Simulation summary

| Compound | System | Theory | Remark | Result |
|---|---|---|---|---|
| elementary step Rh(cyclo[C(CHCH3)CHCHCHCH])(CHD)* → Rh(CHD)* + cyclo[C(CHCH3)CHCHCHCH]* over Rh(100) | chd: 1,3-cyclohexadiene | r2SCAN+rVV10//rev-vdW-DF2 | this method puts whole depositions too far uphill; a bond is so stretched that an adsorbate may be little more than its pieces; an adsorbate's ring lies on the surface, and has nearly left its metal | ΔE_r (each adsorbed species calculated separately) -0.11 eV |
| Si30B8O72 model of borosilicate glass with four B for every 15 Si | reaction B-O + HCl → B-Cl + H-O of one molecule with one B-O bond, one typical site, d(B–O) = 1.36 Å, ∠B–O–Si = 143°, attacked B coordination 3 O, leaving O coordination 1 B + 1 Si | PBE0-D3(BJ) on r2SCAN+rVV10 geometries | the same calculation in r2SCAN+rVV10 missed its lab check on reaction energies; the glass is a bond-switching model | energy of reaction from the separated gas molecule and glass, negative when energetically favored 0.68 eV |
| the reaction CH3O* → CH3* + O* on Ir(100) | - | RPBE//rev-vdW-DF2 | not checked against measurements | ΔE_r (each adsorbed species calculated separately) -0.10 eV |
| porous OSG low-k dielectric (SiCOH) with Si:CH3 = 3:2 (represented by Si27C18O45H54) | reaction Si-O + H2S → Si-SH + H-O of one molecule with one Si-O bond, single typical site: bond length 1.61 Å, Si under attack with 4 O neighbors, departing O with 2 Si neighbors and a bond angle of 149° | rev-vdW-DF2 on r2SCAN+rVV10 geometries | the same calculation in r2SCAN+rVV10 missed its lab check on reaction energies; the glass is a bond-switching model | energy of reaction from the separated gas molecule and glass, negative when energetically favored 0.98 eV |
| surface reaction cyclo[CHCHCHCHCHCHCHCH]* -> cyclo[CCHCHCHCHCHCHCH]* + H* on the (001) face of η2-CuAl, Al/Cu-terminated, in the b < c < a setting | - | optB88-vdW//rev-vdW-DF2 | not checked against measurements | ΔE_r (each adsorbed species calculated separately) 0.59 eV |
| CCCC(CF2)O* → CCCC(CF)O* + F* step on a θ-CuAl2(101) slab with mixed Al/Cu termination | - | r2SCAN+rVV10//rev-vdW-DF2 | not checked against measurements; the surface itself rearranges | ΔE_r (each adsorbed species calculated separately) -1.51 eV |
| Ge(110) with every top Ge atom bearing a single H | etch step (*Ge)(*GeH)2GeH + F(g) → (*Ge)(*GeH)2Ge• + HF(g) (F• taking H), surface unit cell of 1.36 nm² | rev-vdW-DF2//r2SCAN+rVV10 | not checked against measurements | net reaction energy including product desorption, relative to the separated reactants -3.17 eV; energy change from the separated reactants to the products as adsorbed, desorption not included -3.35 eV; E_des of the gaseous product 0.19 eV |
| *SiI3OCH3 decomposition to *CH3O + *SiI3 over the Si-terminated (021) facet of ZrSi2 (lattice constants c < a < b) | - | r2SCAN+rVV10//rev-vdW-DF2 | not checked against measurements | ΔE_r (each adsorbed species calculated separately) -1.54 eV |
| F-covered Si(110) with one adatom bound to each topmost Si | etch step (*Si)(*SiF)SiF2 + F2(g) → (*Si)SiF3 + *SiF2 (F2 breaking the Si-Si chain bond; once the site has reacted with 1 F2), 1.25 nm² supercell | r2SCAN+rVV10 | not checked against measurements; a ligand bridges two atoms, which the equation doesn't show; the molecule's second half may instead land elsewhere or escape | product energy relative to the separated reactants -7.20 eV |
| loss of one Cl atom from adsorbed AlClI2 to the surface, forming AlI2* and Cl*, on Al-terminated Ni2Al3(10-11) | - | RPBE//rev-vdW-DF2 | this method puts whole depositions too far uphill | ΔE_r (each adsorbed species calculated separately) -0.06 eV |
| hydroxylated (0001) surface of wurtzite ZnO, with bridging OH at 5.6 nm⁻² | etch step *Zn + *OH + HF(g) + HF(g) → *Zn-F + HF(g) + H2O(g) (HF turning OH into H2O, with a second HF as the proton's relay), 1.08 nm² supercell | RPBE//r2SCAN+rVV10 | not checked against measurements; the polar slab has an unscreened field; the product is barely a minimum | energy of reaction from infinitely separated reactants to surface-bound products prior to desorption -1.64 eV; ΔE for desorbing both volatile reaction products 1.15 eV |
| pristine InAs(110) surface | etch step (*As)2(*AsH)InF → the surface without it + InF(g) (InF leaving; once the site has reacted with 1 HF), surface unit cell of 1.57 nm² | rev-vdW-DF2//r2SCAN+rVV10 | not checked against measurements; it's only for a move to another site | reaction energy to the adsorbed products, before desorption 1.01 eV |
| the reaction Si2H6* → 2 SiH3* on Si-terminated NbSi2(10-12) precovered with 5.2 I per nm² | 1.53 nm² cell | RPBE//rev-vdW-DF2 | not checked against measurements; the surface itself rearranges; an adsorbed state may be short-lived; the layer rearranges into a higher form than its reference, and a lower one may exist | ΔE_r (each adsorbed species calculated separately) -0.80 eV |
| ring opening of adsorbed cyclo[CCHCHCHCHCH] to CHCHCHCHCHC* on Co(0001) | - | r2SCAN+rVV10//rev-vdW-DF2 | not checked against measurements; its magnetic state may differ from rev-vdW-DF2's | ΔE_r (each adsorbed species calculated separately) 0.34 eV |
| (0001) surface of GaN with three quarters of the topmost gallium atoms capped by NH2 and the remainder by NH3 | etch step *Ga + *NH2 + HBr(g) → *Ga-Br + NH3(g) (HBr turning NH2 into NH3), surface unit cell of 1.05 nm² | RPBE//r2SCAN+rVV10 | not checked against measurements; the polar slab has an unscreened field | E_rxn at the best site found, isolated reactants to isolated products -1.13 eV; energy change from the separated reactants to the products as adsorbed, desorption not included -0.34 eV |
| silicon (amorphous, hydrogenated, 10 at.% H, cell formula H12Si108) | reaction Si-Si + HBr → Si-Br + H-Si of one molecule with one Si-Si bond, representative site, bond length 2.31 Å, first shell of attacked Si: 4 Si, first shell of leaving Si: 4 Si at 100°, 103°, 109° to the bond | r2SCAN on r2SCAN+rVV10 geometries | the same calculation in r2SCAN+rVV10 missed its lab check on reaction energies; a learned potential made the glass; other bonds change too; some cells of the glass have a lower form; the molecule splits at another bond first; the attacked bond doesn't fully break | energy of reaction from the separated gas molecule and glass, negative when energetically favored 2.54 eV |
| BPSG dielectric containing three boron and two phosphorus atoms per 14 silicon atoms (represented by Si28B6P4O75) | reaction Si-O + CH3OH → Si-OCH3 + H-O of one molecule with one Si-O bond, lowest among the bonds of this kind examined | rev-vdW-DF2 on r2SCAN+rVV10 geometries | the same calculation in r2SCAN+rVV10 missed its lab check on reaction energies; the glass is a bond-switching model | energy of reaction from the separated gas molecule and glass, negative when energetically favored -0.58 eV |
| the reaction Hf(N(CH3)2)3(NH2)* → Hf(HN(CH3)2)(N(CH3)2)2(NH)* on Hf/N-terminated HfN(100) | - | optB88-vdW//rev-vdW-DF2 | this method puts whole depositions too far uphill | ΔE_r (each adsorbed species calculated separately) 0.47 eV |
| loss of one H atom from adsorbed CH3C(CH2)CH3 to the surface, forming CH3C(CH2)CH2* and H*, on Al-terminated NiAl(100) | - | r2SCAN+rVV10//rev-vdW-DF2 | not checked against measurements | ΔE_r (each adsorbed species calculated separately) -0.39 eV |
| fluorinated m-HfO2(-111) with 18.3 F/nm² | ligand transfer F* + TiCl4 → Cl* + TiFCl3, which hands Cl to a top Hf atom (originally bonded to 5 F and 3 O), surface unit cell of 1.31 nm² | r2SCAN+rVV10 | not checked against measurements; the ligand ends on another atom; the starting site has a lower form; the surface is metastable, as it has a lower form | reaction energy from the most strongly bound state found to the separated products 1.30 eV |
| 2×1 reconstruction of the clean Ge(001) surface | reaction Si2H6(g) → Si2H5* + H* (dissociative adsorption; Si2H5 goes to the Ge atom and H to the B atom) at the two atoms of one dimer (bare Ge and bare B), surface cell area 2.56 nm² | rev-vdW-DF2//r2SCAN+rVV10 | not checked against measurements; one fragment hasn't reached its own site; other bonds change too | reaction energy from separated reactants to product -0.64 eV |
| reaction MoH2Cp2* → MoH2(cyclo[CCHCHCHCH])(Cp)* + H* on Mo(111) | - | RPBE//rev-vdW-DF2 | this method puts whole depositions too far uphill; an adsorbate's ring lies on the surface, and has nearly left its metal | ΔE_r (each adsorbed species calculated separately) -0.44 eV |
| hydroxylated anatase TiO2(001), with 4.7 terminal OH per nm² | reaction O-H* + O-Ti(OMe)3* → (O)2Ti(OMe)2* + MeOH (later ligand exchange; following O-H* + Ti(OMe)4 → O-Ti(OMe)3* + MeOH; the grafted Ti is bonded to one O and one OH of the surface), 1.28 nm² cell | HSE06-D3(BJ)//r2SCAN+rVV10 | not checked against measurements; may be largely strain | reaction energy to the adsorbed products, before desorption 0.80 eV |
| OH/NH-terminated β-Si3N4(0001) (6.0 OH/nm², 6.0 NH/nm²) | etch step (*N)2SiF2 + HF(g) → (*N)SiF3 + *NH (HF breaking the Si-N back bond; once the site has reacted with 1 HF; the site also has a dative bond to *NH2), 1.50 nm² supercell | RPBE//r2SCAN+rVV10 | not checked against measurements; other bonds change too; the surface is metastable, as it has a lower form | ΔE_rxn (separated reactants → product, best site found) -1.78 eV |
| elementary step N2O* → N2* + O* on CO-covered Ru(0001) with 9.8 preadsorbed CO per nm² | 1.02 nm² surface supercell | optB88-vdW//rev-vdW-DF2 | not checked against measurements | ΔE_r (each adsorbed species calculated separately) -2.81 eV |
| SiHBr2* dissociation into SiBr2* + H* on ScSi(010) (Sc/Si termination, c < a < b setting) | - | rev-vdW-DF2 | not checked against measurements; an adsorbate has partly split | ΔE_r (each adsorbed species calculated separately) -0.34 eV |
| dissociation of adsorbed SiHI2 into adsorbed SiI2 and H on the O-covered, Si-terminated Mo3Si(110) surface (5.9 O nm⁻²) | 1.35 nm² surface supercell | RPBE//rev-vdW-DF2 | not checked against measurements; the layer rearranges into a higher form than its reference, and a lower one may exist; an adsorbed state may be short-lived | ΔE_r (each adsorbed species calculated separately) 0.39 eV |
| HI* dissociation to H* + I* on Si-terminated tetragonal WSi2(112) at a preadsorbed I density of 6.4 nm⁻² | 1.24 nm² surface supercell | rev-vdW-DF2 | not checked against measurements; the surface itself rearranges | ΔE_r (each adsorbed species calculated separately) -0.92 eV |
| formation of SiH2CH3* and H* from SiH3CH3* on the Ni/Si-terminated NiSi(111) slab with CO preadsorbed at a surface density of 8.6 nm⁻² | 1.16 nm² surface supercell | r2SCAN+rVV10//rev-vdW-DF2 | not checked against measurements; the surface itself rearranges; the layer rearranges into a higher form than its reference, and a lower one may exist | ΔE_r (each adsorbed species calculated separately) -0.16 eV |
| surface reaction PCH3_ads → CH3_ads + P_ads on single-crystal Cu(111) | - | rev-vdW-DF2 | not checked against measurements | ΔE_r (each adsorbed species calculated separately) 0.66 eV |
| uncovered Ta(110) surface | reaction Cl* + SiMe3* → SiMe3Cl (ligand's removal by a reducing agent's fragment; following SiMe3Cl → SiMe3* + Cl*; the grafted Si is bonded to three Ta of the surface), surface cell area 1.23 nm² | r2SCAN+rVV10 | not checked against measurements | E_rxn to fully separated products 3.05 eV; reaction energy to the adsorbed products, before desorption 2.14 eV; product desorption energy 0.91 eV |
| amorphous phase of ZnSnO3 | reaction Zn-O + NH3 → Zn-NH2 + H-O of one molecule with one Zn-O bond, one representative 2.1 Å bond forming angles of 89°, 107° and 148° at O, with 6 O ligands on the attacked Zn and 3 Zn and 1 Sn on the leaving O | r2SCAN+rVV10 | this method missed its lab check on reaction energies; a learned potential made the glass; other bonds change too; the search is unsure in glasses with a metal; the energy may include a settling of the glass | energy of reaction from the separated gas molecule and glass, negative when energetically favored 1.42 eV |